Computed values

Cu₃Ni₃Sn₂ (R3m), under 6 GPa | r²SCAN | near-Fermi-level density of states (DOS, window half-width ≈ 0.2 eV): 0.416 states/eV per atom